Q: What does DD-PBE0 on HSE06 geometries give for the Hf_Al-Zn_Al associate in α-Al2O3 (charge -1, spin 1/2, about C1 symmetry, nucleus: O with 3 Al at 1.82 to 1.94 Å and 1 Hf at 2.08 Å, 2.08 Å from the atom with the most spin)?
A: The isotropic ¹⁷O hyperfine coupling a is 2.54 MHz, the axial ¹⁷O hyperfine coupling b (A∥ = a + 2b) is -5.49 MHz, the quadrupole coupling eQVzz/h of ¹⁷O is -2.64 MHz and the net spin on the atom (in its Voronoi cell) is 0.069 electrons.

Q: What does r²SCAN+rVV10 give for a surface N atom (bonded to 3 Al, and to C of the adsorbate; 0.1 Å above the adsorbate-free surface's top heavy atom) beside reacted Sn(NMe2)4 (split into C4H12N2Sn (on Al and N), C2H6N (on Al and N) and C2H6N (on Al)) on bare AlN (10-10) substrate (coverage 0.59 × 10¹⁴ cm⁻²) (remark: other products may be lower)?
A: The shortest bond length N-Al is 1.88 Å, the longest bond length N-Al is 1.98 Å and the bond length N-C (to the adsorbate) is 1.48 Å.

Task: estimate the r2SCAN meta-GGA result for an O atom (bonded to 2 In and 2 Zn at 2.01 to 2.28 Å) in amorphous In-Zn oxide (In:Zn = 1:3) (defect-free, quenched sample 5) (remark: such values missed their lab check; a learned potential made the glass).
Answer: quadrupole coupling C_Q of ¹⁷O -1.56 MHz and field-gradient asymmetry η 0.80

Q: What does r²SCAN on r²SCAN+rVV10 geometries give for a Ti atom (bonded to 4 O) of intact adsorbed Ti(OiPr)4 on bare (110)-oriented molybdenum surface (coverage 0.65 × 10¹⁴ cm⁻²)?
A: The Bader charge of Ti (ground state) is 1.93 e, the Bader charge of Ti (with the core hole, counting its charge) is 1.56 e and the adsorbate's gain of Bader electrons with the core hole (which overstates the charge transfer) is 1.20.